Computed values

formula; symmetry; functional; distance between the nearest boron and sulfur atoms [angstrom]; distance between the nearest thallium and sulfur atoms [angstrom]
Tl3B3S10; P-1; r²SCAN; 1.91; 3.14